First-principles data

compound  symmetry  method  bulk modulus [GPa]
RbTlZn2Sb2  P-3m1, no. 164  DFT (PBEsol)  31